- Mg3Al2S6 (space group R3, No. 146): SevenNet-l3i5 (machine-learned potential) B0 38 GPa
- HfNbCo2Si2 (space group Pmc2_1, No. 26): SevenNet-0 (machine-learned potential) B0 202 GPa